Task: estimate the PBEsol+D3 result for ordered AlP0.6As0.4 (Imm2, #44) (remark: doubtful).
Answer: electron band mass 0.32 m0

Task: estimate the LDA result for CsMgAgSe2 (Cmme, #67).
Answer: electron band mass 0.34 m0

Task: estimate the r2SCAN result for Sr2ZnTeO6 (C2/m, #12).
Answer: electron band mass 0.36 m0

Q: What does rVV10 give for SrPb2O2Br2 (C2/m)?
A: The electron band mass is 0.48 m0.

Task: estimate the BEEF-vdW result for AuAsS2 (Pm).
Answer: electron band mass 0.38 m0

Q: What does r2SCAN give for half-Heusler TiRhSb (F-43m)?
A: The electron band mass is 0.65 m0.

Task: estimate the r2SCAN+SOC result for BeAgAuSiS4 (I-4, #82).
Answer: electron band mass 0.25 m0

Q: What does PBEsol give for Al2In2SnO8 (C2/m)?
A: The electron band mass is 0.29 m0.

Task: estimate the PBEsol+D3(BJ) result for Cd2AlNO2 (Cmc21).
Answer: electron band mass 0.24 m0

Q: What does r2SCAN-L give for ordered Ba0.5Sr0.5WO4 (I-4m2, #119)?
A: The electron band mass is 1.16 m0.

Task: estimate the PBEsol result for ordered Hf0.5Ti0.5SnC2 (P3m1, #156).
Answer: electron band mass 0.50 m0

Task: estimate the N12 result for Ca2AlVO6 (Fm-3m, #225) (remark: doubtful).
Answer: electron band mass 1.23 m0

Q: What does r2SCAN give for Cs2LaAgI6 (P-3m1)?
A: The electron band mass is 1.16 m0.

Q: What does LDA give for CaPbF6 (R-3, #148) (remark: doubtful: it relaxed to a cell whose proportions differ from the given one's by over 8%)?
A: The electron band mass is 0.84 m0.

Task: estimate the vdW-DF-cx result for ordered KCsS0.5Se0.5 (P4mm, #99).
Answer: electron band mass 0.35 m0

Q: What does GLLB-SC give for MgTl2SiSe4 (I-42m, #121)?
A: The electron band mass is 0.35 m0.